PBE predicts that CrW3N4 (space group R-3m) (remark: doubtful) has a density of states N(E) averaged over approximately EF ± 0.2 eV of 0.437 states/eV per atom and a largest local spin magnetic moment μ_spin of 2.686 μ_B.

PBEsol gives Na (space group Im-3m) a density of states N(E) averaged over approximately EF ± 0.2 eV of 0.458 states/eV per atom, a mean magnitude of the group velocity on the Fermi surface of 10.71 10⁵ m/s, an arithmetic mean of the Voigt and Reuss shear moduli of 2.82 GPa, a Young's modulus E in the Hill approximation of 7.57 GPa, a C11 of 8.86 GPa and a C12 of 7.40 GPa. As measured, Na (Im-3m) has a shear modulus of 2.53 GPa, a Young's modulus of 6.8 GPa (bcc), a C11 of 7.39 GPa (bcc, single crystal) and a C12 of 6.33 GPa (bcc).

WC predicts that MoAsBr (space group P-6m2) has a density of states N(E) averaged over approximately EF ± 0.2 eV of 0.983 states/eV per atom.

PBE gives the Pt-Cu-Al compound Pt2CuAl (space group P4/mmm) (+2.4% [001] uniaxial strain) a density of states N(E) averaged over approximately EF ± 0.2 eV of 0.209 states/eV per atom.

LDA predicts that the Ta-Mo compound TaMo (space group Cmmm) (under biaxial strain of +2.25% in the (100) plane, other dimensions fixed) has a density of states N(E) averaged over approximately EF ± 0.2 eV of 0.771 states/eV per atom and a mean magnitude of the group velocity on the Fermi surface of 6.216 10⁵ m/s.

LDA predicts that selenium (space group Pbam) has a density of states N(E) averaged over approximately EF ± 0.2 eV of 0.486 states/eV per atom and a ΔE relative to P3121 of 67.63 meV per atom.

PBEsol predicts that the Ni-Cu-Al compound NiCu2Al2 (space group R3m) has a density of states N(E) averaged over approximately EF ± 0.2 eV of 0.476 states/eV per atom, an orientationally averaged unscreened plasma frequency of 5.606 eV, an ωp (basal plane) of 5.715 eV, a c-axis unscreened plasma energy of 5.381 eV, an orientation-averaged ρλ product of 9.449 10⁻¹⁶ Ω m² and a resistivity–mean free path product in the basal plane of 8.302 10⁻¹⁶ Ω m².

PBE+D3(BJ) gives molybdenum vanadium sulfide (MoVS4) (space group P-6m2) (under biaxial strain of -3.6% in the (0001) plane, other dimensions fixed) a density of states N(E) averaged over approximately EF ± 0.2 eV of 0.393 states/eV per atom, a spin polarization near the Fermi level of -13.73 %, a largest local spin magnetic moment μ_spin of 0.371 μ_B, an E_strain of 37.22 meV per atom and an average in-plane stress (tensile positive) of -10.52 GPa.